Computed values

- Ti2TaSi3 (No. 65): RPA@r2SCAN formation energy -0.37 eV/atom
- In3Al3S2Te4 (Cm): rev-vdW-DF2 formation energy -0.44 eV/atom
- MnSn2 (I4/mcm): PBEsol formation energy -0.05 eV/atom [experiment: formation enthalpy = -27.4 kJ/mol (tetragonal, 298 K)]
- In3AlP2Sb2 (No. 5): PBEsol formation energy -0.12 eV/atom
- CoReO4 (No. 65): PBEsol formation energy -1.41 eV/atom
- SnMgSeTe (No. 186): rev-vdW-DF2 formation energy -0.65 eV/atom
- Pb2SrCaTe4 (No. 10): PBEsol formation energy -1.00 eV/atom
- La2BiAs (No. 123): HSE06 formation energy -1.50 eV/atom
- Al2Cu (No. 139): PBEsol+D3(BJ) (remark: doubtful: it includes the strain energy of another functional's geometry) formation energy -0.08 eV/atom [experiment: Al2Cu (θ, I4/mcm): formation enthalpy = -40.2 kJ/mol]
- CdHg5S2Te4 (No. 156): PBEsol formation energy -0.16 eV/atom
- CuAgGeS3 (Cm): r2SCAN formation energy -0.36 eV/atom
- YZnAl (No. 194): r2SCAN+SOC formation energy -0.53 eV/atom
- CuAgSi4Sb6 (No. 8): SG4 formation energy 0.23 eV/atom
- ordered ScP0.5As0.5 (No. 166): MACE-MPA-0 (machine-learned potential) formation energy -1.44 eV/atom
- Sn3HgS4 (P-43m): r2SCAN formation energy -0.09 eV/atom
- FeCoPtNi (No. 10): LDA (remark: doubtful: it includes the strain energy of another functional's geometry) formation energy -0.02 eV/atom